Calculated properties

bare TiN(100), bis(ethylcyclopentadienyl)ruthenium adsorbed on a full inhibitor layer of trichloro(propyl)silane (bound by Si(nPr)Cl3 → SiC3H7Cl2* + Cl*; 1.7 per nm²), 1.78 nm² cell by r²SCAN+rVV10 => shortest distance from the molecule's H to an inhibitor's Cl 2.63 Å, height of the precursor's Ru above the undisturbed layer's top heavy atom 1.0 Å, net Bader charge of the adsorbed molecule 0.00 e